Calculated properties

## Fm-3m Pt(111) on P4/nmm InBi(102)
r²SCAN+rVV10 results
work of separation: 2.31 J m-2
shortest nearest-neighbour distance across the interface: 2.66 angstrom
work function of the film minus that of the substrate: 1.63 eV

## Nb5Se4(100) (I4/m) grown on NbGe2(10-10) (P6_222)
r²SCAN+rVV10 results
work of separation: 1.10 J m-2
shortest nearest-neighbour distance across the interface: 2.64 angstrom
work function of the film minus that of the substrate: 0.23 eV

## Mo2B(211) (I4/mcm) grown on Mo5Si3(110) (I4/mcm)
r²SCAN+rVV10 results
work of separation: 4.78 J m-2
shortest nearest-neighbour distance across the interface: 2.12 angstrom
work function of the film minus that of the substrate: 0.21 eV

## Ti2N(110) with a Ni(001) overlayer
r²SCAN+rVV10 results
remark: this method failed its lab check
work of separation: 4.21 J m-2
adhesion energy Wad (capped at twice the metal's surface energy): 4.21 J m-2
contact angle: 64 degrees

## Hf(0001) (P6_3/mmc) grown on Mg2Sn(111) (Fm-3m)
r²SCAN+rVV10 results
remark: this method failed a lab check: work of separation
work of separation: 1.79 J m-2

## Ag(111) on MoC(10−10) (tungsten carbide structure)
r²SCAN+rVV10 results
work of separation: 2.34 J m-2
adhesion energy Wad (capped at twice the metal's surface energy): 2.34 J m-2
contact angle: 27 degrees
equilibrium interface separation deq: 2.03 angstrom

## Ir(111) on Ca-ended CaSnO3(010) (orthorhombic perovskite structure)
r²SCAN+rVV10 results
remark: this method failed a lab check: a work of adhesion's change between two substrates
work of separation: 1.19 J m-2
adhesion energy Wad (capped at twice the metal's surface energy): 1.19 J m-2
contact angle: 126 degrees

## CrB(021) (Cmcm) grown on HfSiO4(110) (I4_1/amd)
r²SCAN+rVV10 results
remark: this method failed a lab check: work of separation
work of separation: 2.16 J m-2

## InGaO3(0001) (P6_3/mmc) grown on MoS2(0001) (R3m)
r²SCAN+rVV10 results
work of separation: 0.29 J m-2
shortest nearest-neighbour distance across the interface: 3.11 angstrom
interfacial dipole energy: 0.59 eV

## P4/mmm FePt(100) on R-3m CdCN2(01-12)
r²SCAN+rVV10 results
remark: this method failed a lab check: work of separation
work of separation: 1.49 J m-2

## GeS(100) (Pnma) grown on Al2O3(100) (C2/m)
r²SCAN+rVV10 results
work of separation: 0.41 J m-2
shortest nearest-neighbour distance across the interface: 3.00 angstrom
interfacial dipole energy: -0.09 eV

## TaSi2(0001) with a NiAl(110) overlayer
r²SCAN+rVV10 results
work of separation: 3.74 J m-2
adhesion energy Wad (capped at twice the metal's surface energy): 3.74 J m-2
contact angle: 29 degrees
equilibrium interface separation deq: 2.04 angstrom

## Fm-3m Au(111) on Cmce BaB2Se6(001)
r²SCAN+rVV10 results
remark: this method failed a lab check: work of separation
work of separation: 0.57 J m-2

## MoTe2(001) (P2_1/m) grown on Zn2SnO4(101) (Imma) [spinel (111)]
r²SCAN+rVV10 results
remark: this method failed a lab check: work of separation
work of separation: 0.79 J m-2

## ZnGeAs2(110) (I-42d) grown on InGaP2(100) (P-4m2) [zincblende (110)]
r²SCAN+rVV10 results
work of separation: 1.76 J m-2
smallest atom-to-atom distance between the two slabs: 2.32 angstrom
dipole at the interface: -0.11 eV

## SrPd5(0001) (P6/mmm) grown on MgAg(111) (Pm-3m)
r²SCAN+rVV10 results
work of separation: 3.19 J m-2
shortest nearest-neighbour distance across the interface: 2.51 angstrom
work function of the film minus that of the substrate: 1.66 eV